Simulation summary

Ti5NbFe4 (R-3m), (0001) surface, no spin by r²SCAN -> surface energy σ 2.00 J m⁻²
INRaSr (#166) by AFQMC on cohesion (against r2SCAN+rVV10) -> AFQMC correction to the cohesive energy -0.15 eV per atom
Ga₄O₈Ti(201̄) slab (#12) by r²SCAN -> surface energy σ 0.85 J m⁻²
Al₂CuTc(100) slab (#123) by r²SCAN -> surface energy σ 2.06 J m⁻²
Tm4Si2O7S3 (I41/amd) by HSE (remark: 4f levels left out) -> computed Eg^dir 3.66 eV
pyrochlore Mn₂O₇Sc₂ by r2SCAN+U -> volume per atom 10.0 Å³ per atom
FeGa (#166) by r²SCAN -> K0 129 GPa
BiIn₃Te₂ (#139) by HSE06 with spin-orbit coupling -> computed energy band gap 0.00 eV
AuCs₃Pb₄(010) slab (#59) by r²SCAN -> surface energy σ 0.17 J m⁻²
Zr5GaSb3 (P63/mcm) by r²SCAN -> net magnetization 0.00 μ_B/atom
O₆SbScZn₂ (#146) by HSE -> bulk modulus K at the HSE06 level 188.4 GPa, modulus of rigidity from HSE06 86 GPa, Young's modulus calculated with HSE06 224 GPa
Li6AgCd2 (R-3m), (10-10) surface by r²SCAN -> surface energy σ 0.67 J m⁻²
Al₉Lu₂Rh₃ (#63) by r²SCAN -> formation energy from the elements -0.87 eV per atom
In₈Li₂Pt (#123) by r²SCAN -> K0 51 GPa
Ba₂O₅Se (#42) by r²SCAN -> K0 40 GPa
Na₂PdS₂(011) slab (#36) by r2SCAN+rVV10 (remark: may be polar) -> surface energy σ 0.66 J m⁻²